Computed values

Formula  Space group  Case  Theory  Averaged surface energy E_surf [J/m2]  Average tensile surface stress (τ11 + τ22)/2 [N/m]
GaSi₃C₃N  Pm  (101̄) surface plane, Ga-terminated, with C beneath and, on the other side, C-terminated, with Si beneath  r²SCAN  3.76  0.0